Mg2Hg5S7 (R3m) by r2SCAN meta-GGA → hole mass (harmonic mean over directions) 0.220 m_e
Zn₆S₄SeTe (No. 156) by r2SCAN meta-GGA → lowest optical phonon at the zone centre (negative if imaginary) 33.81 cm⁻¹, mean lattice thermal conductivity at 300 K 10.52 W/(m K), lattice thermal conductivity across the c axis at 300 K 12.41 W/(m K), mean lattice thermal conductivity at 300 K with a single isotope of each element 10.95 W/(m K)
Mn2OsAl3 (P4/mmm) by MACE-MPA-0 (machine-learned potential) → bulk modulus 121 GPa
Sr₂CAs₂BrI (No. 8) by HSE06 hybrid DFT → computed smallest direct gap 1.862 eV
AlKCs₂Cl₆ (No. 225) by HSE06 hybrid DFT → computed smallest direct gap 6.037 eV
ordered Hf₀.₂₅Zr₀.₇₅Au₂ (No. 71) by DFT (PBEsol) → density of states within about 0.4 eV of the Fermi level 0.491 states/eV per atom, shear modulus (Hill average) 40.50 GPa, Young's modulus (Hill average) 112.5 GPa, Poisson's ratio (Hill average) 0.390, longitudinal speed of sound in a polycrystal 3.810 km/s, transverse speed of sound in a polycrystal 1.620 km/s
PdCoTi₄ (No. 65) by PET-OMat-S (machine-learned potential) → energy of formation -0.34 eV per atom
HfSi₂GeS₈ (No. 35) by r2SCAN meta-GGA → volume 19.3 Å³ per atom